Crystal, Symmetry, System, Functional, Remark, Result, observed
IrNi5, P-62m, at 8 GPa, GGA-PBEsol, -, a-axis lattice constant 4.290 Å; c-axis length 4.064 Å; density ρ 12.45 g cm⁻³; ⟨dNN⟩ 2.469 Å; shortest Ni nearest-neighbour distance 2.462 Å; distance from nickel to the furthest atom in its first coordination sphere 2.505 Å, -
PtSnS₂Te₂, Imm2, uniaxial strain ε = -2% along [010], r²SCAN, -, a-axis lattice constant 7.683 Å; lattice parameter b 7.685 Å; c-axis length 10.73 Å; density ρ 6.637 g cm⁻³; ⟨dNN⟩ 2.560 Å; shortest Sn nearest-neighbour distance 2.587 Å, -
MnTaSe₅, P2₁/m, uniaxial strain ε = +1.5% along [010], rVV10, not the ground state, a-axis lattice constant 9.205 Å; lattice parameter b 3.630 Å; c-axis length 10.51 Å; density ρ 6.598 g cm⁻³; ⟨dNN⟩ 2.552 Å; shortest Se nearest-neighbour distance 2.489 Å, -
Zr₆Hf₂ON, Fm3̄m, -, r²SCAN, -, a-axis lattice constant 9.083 Å; density ρ 8.281 g cm⁻³; ⟨dNN⟩ 2.451 Å; shortest N nearest-neighbour distance 2.257 Å; distance from nitrogen to the furthest atom in its first coordination sphere 2.257 Å, -
CoMo, Pmma, -, r²SCAN, -, a-axis lattice constant 4.234 Å; lattice parameter b 2.615 Å; c-axis length 4.567 Å; density ρ 10.17 g cm⁻³; ⟨dNN⟩ 2.571 Å, -
Fe₃U₂Si, P6₃/mmc, -, GGA-PBEsol, -, a-axis lattice constant 5.074 Å; c-axis length 7.319 Å; density ρ 13.67 g cm⁻³; ⟨dNN⟩ 2.467 Å, "a = 5.145, c = 7.717 Å (MgZn2 type)"
Na₃Ba₃As₂Bi, P6̄2m, pressurized to 3 GPa, HSE, -, a-axis lattice constant 8.009 Å; c-axis length 4.793 Å; density ρ 5.238 g cm⁻³; ⟨dNN⟩ 3.168 Å; shortest Bi nearest-neighbour distance 3.128 Å; distance from bismuth to the furthest atom in its first coordination sphere 3.474 Å, -
EuHgGe, Imm2, -, PBE+U, -, a-axis lattice constant 4.798 Å; lattice parameter b 23.14 Å; c-axis length 8.371 Å, -
RuO₄, C2/c, pressurized to 2 GPa, HSE06+D3, -, a-axis lattice constant 9.033 Å; lattice parameter b 4.307 Å; c-axis length 8.256 Å; density ρ 3.822 g cm⁻³; ⟨dNN⟩ 1.668 Å; shortest Ru nearest-neighbour distance 1.668 Å, "RuO4 (monoclinic, C2/c) at ambient pressure: density = 3.29 g/cm³ (relative density)"
C14 Co₂Ta, P6₃/mmc, (0001)-plane biaxial strain: -0.5%, r²SCAN, -, a-axis lattice constant 4.688 Å; c-axis length 7.735 Å; density ρ 13.48 g cm⁻³; ⟨dNN⟩ 2.473 Å; shortest Co nearest-neighbour distance 2.335 Å; distance from cobalt to the furthest atom in its first coordination sphere 2.363 Å, "unstrained Co2Ta (α, MgZn2 type, P63/mmc): a = 4.797, c = 7.827 Å (X-ray diffraction), density = 12.73 g/cm³ (X-ray density, X-ray diffraction)"
NiZrAs, Cmcm, (001)-plane biaxial strain: +1.6%, r²SCAN+D3(BJ), -, a-axis lattice constant 3.672 Å; lattice parameter b 14.24 Å; c-axis length 3.851 Å; density ρ 7.416 g cm⁻³; ⟨dNN⟩ 2.410 Å; shortest As nearest-neighbour distance 2.236 Å, -
Nb₄Ta₂Mo, C2/m, pressurized to 3 GPa, r²SCAN, -, a-axis lattice constant 10.29 Å; lattice parameter b 3.255 Å; c-axis length 7.352 Å; density ρ 11.32 g cm⁻³; ⟨dNN⟩ 2.764 Å; shortest Ta nearest-neighbour distance 2.750 Å, -